the gas-phase dissociative electron attachment e⁻ + OsF2 → OsF⁻ + F was studied in PBE0-D3(BJ)//ωB97X-D3(BJ) (remark: not checked against measurements), where its minimum energy thermochemically required for the reaction at 0 K equals 3.60 eV.
the dipolar dissociation (DD) channel e + SnOI2 → O⁻ + [SnI2]⁺ + e (gas phase, rearranged cation) was studied in r²SCAN-D4//ωB97X-D3(BJ) (remark: not checked against measurements), where its minimum energy thermochemically required for the reaction at 0 K equals 9.88 eV.
the gas-phase dissociative ionization e⁻ + InH3(NMe3) → InH3⁺ (as loosely held pieces) + NMe3 + 2 e⁻ was studied in CCSD(T)//ωB97X-D3(BJ) (remark: not checked against measurements), where its minimum energy thermochemically required for the reaction at 0 K equals 10.62 eV.
Within PBE0-D3(BJ)//ωB97X-D3(BJ), the gas-phase dissociative ionization e⁻ + Hf(OiPr)4 → Hf(OiPr)3 + OiPr⁺ (rearranged) + 2 e⁻ (remark: not checked against measurements) is found to have a minimum energy thermochemically required for the reaction at 0 K of 10.66 eV.
Within PBE0-D3(BJ)//ωB97X-D3(BJ), the gas-phase dissociative electron attachment e⁻ + Si(nPr)Cl2 → Si(nPr)Cl⁻ + Cl (remark: not checked against measurements) is found to have a minimum energy thermochemically required for the reaction at 0 K of 2.54 eV.
the reaction CH2FCl(g) + e⁻ → CH2Cl⁻(g) + F(g) was studied in PBE0-D3(BJ)//ωB97X-D3(BJ) (remark: not checked against measurements), where its minimum energy thermochemically required for the reaction at 0 K equals 4.08 eV.
Within ωB97M-V//ωB97X-D3(BJ), the gas-phase dissociative electron attachment e⁻ + TiHF2 → TiF2 + H⁻ (remark: not checked against measurements) is found to have a minimum energy thermochemically required for the reaction at 0 K of 2.03 eV.
Within ωB97M-V//ωB97X-D3(BJ), the gas-phase dissociative electron attachment e⁻ + HiPr-amd → CH3CHNHC(CH3)NCH(CH3)2 + CH3⁻ (parent molecule: N,N'-diisopropylacetamidine) (remark: not checked against measurements) is found to have a minimum energy thermochemically required for the reaction at 0 K of 3.43 eV.
the gas-phase ion-pair dissociation e⁻ + MoF2Cl2 → MoFCl2⁺ + F⁻ + e⁻ was studied in ωB97M-V//ωB97X-D3(BJ) (remark: not checked against measurements), where its minimum energy thermochemically required for the reaction at 0 K equals 10.40 eV.
Within B2GP-PLYP-D3(BJ)//ωB97X-D3(BJ), the gas-phase dissociative electron attachment e⁻ + BH2Et → BHEt⁻ + H (remark: not checked against measurements; a ground state's spin is unsure) is found to have a minimum energy thermochemically required for the reaction at 0 K of 4.32 eV.
the electron-attachment-induced dissociation of vapor-phase C2F5CH=CH2 into CF3CFCHCH2⁻ and neutral F (parent molecule: 3,3,4,4,4-pentafluoro-1-butene) was studied in r²SCAN-D4//ωB97X-D3(BJ) (remark: not checked against measurements), where its minimum energy thermochemically required for the reaction at 0 K equals 2.79 eV.
Within CCSD(T)//ωB97X-D3(BJ), the gas-phase dissociative ionization e⁻ + InMe2(GeH3) → InMe2⁺ + GeH3 + 2 e⁻ (remark: not checked against measurements) is found to have a minimum energy thermochemically required for the reaction at 0 K of 8.50 eV.
the gas-phase electron-impact dissociative ionization SFCl + e⁻ → Cl⁺ + SF + 2e⁻ was studied in ωB97M-V//ωB97X-D3(BJ) (remark: not checked against measurements), where its minimum energy thermochemically required for the reaction at 0 K equals 15.84 eV.
Within PBE0-D3(BJ)//ωB97X-D3(BJ), the gas-phase ion-pair dissociation e⁻ + VF5 → VF4⁺ + F⁻ + e⁻ (remark: not checked against measurements) is found to have a minimum energy thermochemically required for the reaction at 0 K of 9.86 eV.
the gas-phase dissociative electron attachment e⁻ + Ni(CO)3(CNMe) → Ni(CO)3 + CNMe⁻ (as loosely held pieces) (CNMe: methyl isocyanide) was studied in ωB97M-V//ωB97X-D3(BJ) (remark: not checked against measurements), where its minimum energy thermochemically required for the reaction at 0 K equals 1.33 eV.
Within r²SCAN-D4//ωB97X-D3(BJ), the gas-phase dissociative electron attachment e⁻ + Sn(GeH3)Cl3 → SnCl3 + GeH3⁻ (remark: not checked against measurements) is found to have a minimum energy thermochemically required for the reaction at 0 K of 0.89 eV.
Within r²SCAN-D4//ωB97X-D3(BJ), the gas-phase dissociative electron attachment e⁻ + As(OEt) → As⁻ + OEt (remark: not checked against measurements; a structure keeps a stray imaginary mode) is found to have a minimum energy thermochemically required for the reaction at 0 K of 1.79 eV.
Within r²SCAN-D4//ωB97X-D3(BJ), the gas-phase ion-pair formation e⁻ + Mo(C2Me2)(CO)4 → Mo(C2Me2)(CO)3⁻ + CO⁺ + e⁻ (C2Me2: 2-butyne) (remark: not checked against measurements) is found to have a minimum energy thermochemically required for the reaction at 0 K of 13.75 eV.
Within r²SCAN-D4//ωB97X-D3(BJ), the gas-phase ion-pair formation e⁻ + Te(OH)(OMe) → Te(OH)⁻ + OCH3⁺ (rearranged) + e⁻ (remark: not checked against measurements) is found to have a minimum energy thermochemically required for the reaction at 0 K of 7.89 eV.
the gas-phase dissociative ionization e⁻ + ScCl3(NCMe) → ScCl3 + MeCN⁺ + 2 e⁻ (NCMe: acetonitrile) was studied in r²SCAN-D4//ωB97X-D3(BJ) (remark: not checked against measurements), where its minimum energy thermochemically required for the reaction at 0 K equals 13.06 eV.
dissociative electron ionisation of an isolated Hf(OH)4 molecule into Hf(OH)3⁺, neutral OH and 2 outgoing electrons was studied in r²SCAN-D4//ωB97X-D3(BJ) (remark: not checked against measurements), where its minimum energy thermochemically required for the reaction at 0 K equals 11.96 eV.
the gas-phase dissociative ionization e⁻ + Si(CH2tBu)F3 → SiF3⁺ + CH2tBu + 2 e⁻ was studied in r²SCAN-D4//ωB97X-D3(BJ) (remark: not checked against measurements), where its minimum energy thermochemically required for the reaction at 0 K equals 13.15 eV.
the gas-phase DEA channel BH2(NH3) + e⁻ → BH2⁻ + NH3 was studied in r²SCAN-D4//ωB97X-D3(BJ) (remark: not checked against measurements; a ground state's spin is unsure), where its minimum energy thermochemically required for the reaction at 0 K equals 0.92 eV.
Within PBE0-D3(BJ)//ωB97X-D3(BJ), the gas-phase ion-pair formation e⁻ + Co(allyl)(CO)2 → Co(CO)2⁺ + allyl⁻ + e⁻ (remark: not checked against measurements) is found to have a minimum energy thermochemically required for the reaction at 0 K of 8.89 eV.
the gas-phase ion-pair formation e⁻ + Co(MeCp)2 → Co(MeCp)⁺ + MeCp⁻ + e⁻ was studied in B2GP-PLYP-D3(BJ)//ωB97X-D3(BJ) (remark: not checked against measurements), where its minimum energy thermochemically required for the reaction at 0 K equals 9.03 eV.
the gas-phase dissociative ionization e⁻ + ZrCl3(OPh) → ZrCl2(OPh) + Cl⁺ + 2 e⁻ was studied in ωB97M-V//ωB97X-D3(BJ) (remark: not checked against measurements), where its minimum energy thermochemically required for the reaction at 0 K equals 17.94 eV.
Within r²SCAN-D4//ωB97X-D3(BJ), e + IrCl3(NH2) → Cl + IrCl2(NH2)+ + 2e (dissociative ionization, gas phase) (remark: not checked against measurements) is found to have a minimum energy thermochemically required for the reaction at 0 K of 10.96 eV.
the gas-phase dissociative ionization e⁻ + SiF(NMe2) → Si(NMe2)⁺ + F + 2 e⁻ was studied in CCSD(T)//ωB97X-D3(BJ) (remark: not checked against measurements), where its minimum energy thermochemically required for the reaction at 0 K equals 12.73 eV.
the electron-induced ion-pair dissociation of gaseous Si(GeH3)Cl3 into GeH3⁺ and SiCl3⁻ was studied in PBE0-D3(BJ)//ωB97X-D3(BJ) (remark: not checked against measurements), where its minimum energy thermochemically required for the reaction at 0 K equals 8.30 eV.
dissociative electron ionisation of an isolated W(CF3)F5 molecule into WF5⁺, neutral CF3 and 2 outgoing electrons was studied in PBE0-D3(BJ)//ωB97X-D3(BJ) (remark: not checked against measurements), where its minimum energy thermochemically required for the reaction at 0 K equals 10.68 eV.
the gas-phase dissociative electron attachment e⁻ + MgCl(NHtBu) → MgCl + NHtBu⁻ was studied in PBE0-D3(BJ)//ωB97X-D3(BJ) (remark: not checked against measurements), where its minimum energy thermochemically required for the reaction at 0 K equals 2.48 eV.
Within r²SCAN-D4//ωB97X-D3(BJ), the gas-phase ion-pair formation e⁻ + PhCN → Ph⁺ + CN⁻ + e⁻ (parent molecule: benzonitrile) (remark: not checked against measurements) is found to have a minimum energy thermochemically required for the reaction at 0 K of 10.05 eV.